First-principles data

| Crystal | Case | Theory | Remark | log10 γ (γ = reaction probability per collision) at 250 °C |
|---|---|---|---|---|
| clean TiN (100) facet | reaction Ru(EtCp)2 → C14H17Ru* + H* (by C-H scission, on the surface's metal atoms; Ru(EtCp)2 = bis(ethylcyclopentadienyl)ruthenium) at a full inhibitor layer of octylphosphonic acid (bound by OctPO3H2 → PC8H18O3* + ½ H2; 5.0 per nm²), surface cell area 1.78 nm², p = 10 Pa | transition-state theory on rev-vdW-DF2//r2SCAN+rVV10 | not checked against measurements; from a constrained structure, not a true saddle; with estimated vibrations | -34.8 |